Calculated properties

We ran PET-MAD-S 1.6+D3(BJ) (machine-learned potential) on Sb replacing Sn (site 2 of 4) in Sn4S5Se3 (space group P3m1) (1 in 12) and found that its substitutional energy is 1.16 eV.